Simulation summary

r2SCAN+rVV10//rev-vdW-DF2 run on HCOOH(ads) → HCOO(ads) + H(ads) on Ru(0001) with 0.6 nm⁻² of preadsorbed para-cymene, 1.59 nm² cell, cymene: p-cymene (remark: the same calculation in rev-vdW-DF2 missed its lab check on clean surfaces' barriers; any barrier to entering the layer is left out) finished: apparent activation barrier, referenced to the gas-phase reactant = -0.71 eV
RPBE//rev-vdW-DF2 run on the reaction CH3CH2I* → C2H5* + I* on Mo(110) precovered with 2.7 CH2CHCH2 per nm², 1.12 nm² cell (remark: any barrier to entering the layer is left out) finished: apparent activation barrier, referenced to the gas-phase reactant = 0.23 eV
r2SCAN+rVV10//rev-vdW-DF2 run on H2O2(ads) → 2 OH(ads) on Rh(111) with 11.9 preadsorbed O atoms per nm², periodic surface cell of 1.01 square nanometres (remark: the same calculation in rev-vdW-DF2 missed its lab check on clean surfaces' barriers; the energy of spin polarization is rev-vdW-DF2's; any barrier to entering the layer is left out; the slab's lower magnetic state isn't used) finished: apparent activation barrier, referenced to the gas-phase reactant = -0.30 eV
RPBE//rev-vdW-DF2 run on reaction Ir(CH2CHCHCH2)(Cp)* → Ir(CH2CHCHCH2)* + (Cp)* on Ir(211) precovered with 7.7 O per nm², periodic surface cell of 1.82 square nanometres (remark: the barrier may be too high, as the path starts above the reactants' lowest state; DFT didn't follow the whole path) finished: apparent activation barrier, referenced to the gas-phase reactant = 3.32 eV
r2SCAN+rVV10//rev-vdW-DF2 run on cleavage of Si2H6* to 2 SiH3* on Si-terminated tetragonal MoSi2(112) at 16.9 nm⁻² F precoverage, periodic surface cell of 1.24 square nanometres (remark: the same calculation in rev-vdW-DF2 missed its lab check on clean surfaces' barriers; the layer has a lower arrangement that the search missed; the surface itself rearranges; the layer rearranges into a higher form than its reference, and a lower one may exist; may include a further rebuilding of the surface; only an estimate, as no saddle converged) finished: apparent activation barrier, referenced to the gas-phase reactant = 3.97 eV
r2SCAN+rVV10//rev-vdW-DF2 run on elementary step AlH(CH3)2* → Al(CH3)2* + H* on NiAl(110) (Al/Ni termination, CH3 precoverage 7.5 nm⁻²), periodic surface cell of 0.94 square nanometres (remark: the same calculation in rev-vdW-DF2 missed its lab check on clean surfaces' barriers; the layer has a lower arrangement that the search missed; counts from the reactant's rearranged layer; the top may be too high, as its layer is in a higher form than the reactant's) finished: apparent activation barrier, referenced to the gas-phase reactant = -1.17 eV, ΔΔE_TS (covered − clean, each vs. gas phase) = 0.87 eV
rev-vdW-DF2 run on the reaction PtF6* → PtF5* + F* on Si-terminated PtSi(011) (axes b < a < c) precovered with 5.1 F per nm², 1.58 nm² cell (remark: this method missed its lab check on clean surfaces' barriers; the barrier may be too high, as the path starts above the reactants' lowest state; the surface itself rearranges; the layer rearranges into a higher form than its reference, and a lower one may exist; a lower path, on which other bonds change too, may exist; any barrier to entering the layer is left out; further bonds break past the saddle) finished: apparent activation barrier, referenced to the gas-phase reactant = -3.54 eV